First-principles data

PbHSeBr (C2/m) by DFT-r2SCAN → electron density-of-states effective mass 1.04 m_e, minimum directional electron effective mass 0.35 m_e, electron effective mass in the heaviest direction 2.67 m_e, interband spacing to the next-higher band at the electron band edge 0.95 eV, hole density-of-states effective mass 1.81 m_e, mh* along the lightest direction 0.59 m_e
SbOI (Cmce) by DFT-r2SCAN → electron density-of-states effective mass 0.84 m_e, minimum directional electron effective mass 0.24 m_e, electron effective mass in the heaviest direction 15.24 m_e, interband spacing to the next-higher band at the electron band edge 0.02 eV, hole density-of-states effective mass 3.58 m_e, mh* along the lightest direction 0.39 m_e
thallium tantalum sulfide TlTaS3 (Pnma) by DFT-r2SCAN → electron density-of-states effective mass 2.06 m_e, minimum directional electron effective mass 0.35 m_e, electron effective mass in the heaviest direction 4.05 m_e, interband spacing to the next-higher band at the electron band edge 0.11 eV, hole density-of-states effective mass 1.62 m_e, mh* along the lightest direction 1.18 m_e
strontium silver phosphide SrAgP (P63/mmc) by r2SCAN+rVV10 → electron density-of-states effective mass 2.143 m_e, minimum directional electron effective mass 0.40 m_e, electron effective mass in the heaviest direction 1.917 m_e, interband spacing to the next-higher band at the electron band edge 0.11 eV, hole density-of-states effective mass 0.392 m_e, mh* along the lightest direction 0.14 m_e
tetragonal BiOBr (P4/nmm) by r2SCAN+D4 → electron density-of-states effective mass 0.49 m_e, minimum energy separation to the next conduction band for states near the CBM 0.43 eV, minimum directional electron effective mass 0.26 m_e, electron effective mass in the heaviest direction 1.68 m_e, interband spacing to the next-higher band at the electron band edge 0.44 eV, hole density-of-states effective mass 3.48 m_e
SbSeI (F-43m) by r2SCAN+rVV10 → electron density-of-states effective mass 1.585 m_e, minimum directional electron effective mass 0.40 m_e, electron effective mass in the heaviest direction 0.399 m_e, interband spacing to the next-higher band at the electron band edge 0.81 eV, hole density-of-states effective mass 12.841 m_e, mh* along the lightest direction 3.687 m_e
lead tin sulfide PbSnS2 (Pmc21) by r2SCAN+rVV10 → electron density-of-states effective mass 0.40 m_e, minimum directional electron effective mass 0.19 m_e, electron effective mass in the heaviest direction 0.43 m_e, interband spacing to the next-higher band at the electron band edge 0.98 eV, hole density-of-states effective mass 0.66 m_e, mh* along the lightest direction 0.35 m_e
anatase-type ZrO2 (I41/amd) by DFT-r2SCAN → electron density-of-states effective mass 0.82 m_e, minimum directional electron effective mass 0.49 m_e, electron effective mass in the heaviest direction 2.38 m_e, interband spacing to the next-higher band at the electron band edge 1.08 eV, hole density-of-states effective mass 6.65 m_e, mh* along the lightest direction 2.12 m_e
barium sulfide BaS3 (P-421m) by r2SCAN+rVV10 → electron density-of-states effective mass 1.36 m_e, minimum directional electron effective mass 0.58 m_e, electron effective mass in the heaviest direction 2.64 m_e, interband spacing to the next-higher band at the electron band edge 0.19 eV, hole density-of-states effective mass 2.29 m_e, mh* along the lightest direction 1.39 m_e
CaAgAsO4 (Cmcm) by DFT-r2SCAN → electron density-of-states effective mass 0.39 m_e, minimum directional electron effective mass 0.30 m_e, electron effective mass in the heaviest direction 0.49 m_e, interband spacing to the next-higher band at the electron band edge 2.92 eV, hole density-of-states effective mass 4.12 m_e, mh* along the lightest direction 0.99 m_e
K2SnAs2S6 (P-3) by DFT-r2SCAN → electron density-of-states effective mass 0.59 m_e, minimum directional electron effective mass 0.48 m_e, electron effective mass in the heaviest direction 1.06 m_e, interband spacing to the next-higher band at the electron band edge 1.56 eV, hole density-of-states effective mass 6.28 m_e, mh* along the lightest direction 1.45 m_e
2H-WTe2 by r2SCAN+rVV10 → electron density-of-states effective mass 1.55 m_e, minimum directional electron effective mass 0.45 m_e, electron effective mass in the heaviest direction 0.49 m_e, interband spacing to the next-higher band at the electron band edge 0.71 eV, hole density-of-states effective mass 1.20 m_e, mh* along the lightest direction 0.57 m_e